HSE06 predicts that non-crystalline Al₂O₃-Ta₂O₅-SiO₂ (molar ratio 55:25.2:19.8) (remark: a learned potential made the glass) has a calculated gap with tail states of 5.009 eV.
HSE06 gives a-Si₀.₄₅Al₀.₃₈Sc₀.₁₇O₀.₉₅₄N₀.₅₁₄ (remark: a learned potential made the glass) a calculated gap with tail states of 4.310 eV.
HSE06 predicts that non-crystalline SiO₂-MgO (molar ratio 52:48) (remark: a learned potential made the glass) has a calculated gap with tail states of 5.493 eV.
HSE06 predicts that non-crystalline SiO₂-Ta₂O₅ (molar ratio 87.6:12.4) (remark: a learned potential made the glass) has a calculated gap with tail states of 5.260 eV.